Computed values

According to SevenNet-l3i5 (machine-learned potential), NaGaSi [P6₃/mmc] has a bulk modulus K of 39 GPa.

According to GGA-PBEsol, ordered Zn₀.₅Cd₀.₅At₂ [P222₁] (m/n superlattice, m = 2, n = 2) has a bulk modulus K of 10 GPa.

According to HSE, Nb₆MoRh [Cmmm] has a bulk modulus K of 211 GPa.

According to PET-OMAD-S (machine-learned potential), CdAgRhH₆ [F4̄3m] has a bulk modulus K of 79 GPa.

At the GGA-PBEsol level, LaSc₂InN [P4/mmm] shows a bulk modulus K of 93 GPa.

According to PET-OMAD-S (machine-learned potential), Ba₂La₂Te₃S [Cm] has a bulk modulus K of 47 GPa.

At the MACE-MPA-0 (machine-learned potential) level, VPtGa [P6̄2m] shows a bulk modulus K of 145 GPa.

According to HSE, Li₂AuAs [P6₃/mmc] has a bulk modulus K of 56 GPa.

According to GGA-PBEsol, TlHHfF6 [P1] has a bulk modulus K of 7 GPa.

At the PET-OMAD-S (machine-learned potential) level, Pb₃S₂Se [Immm] shows a bulk modulus K of 52 GPa.

At the GGA-PBEsol level, Al₅P₂As₂Sb [Imm2] shows a bulk modulus K of 73 GPa.

At the GGA-PBEsol level, Sc₄Se₄TeS [C2/m] shows a bulk modulus K of 49 GPa.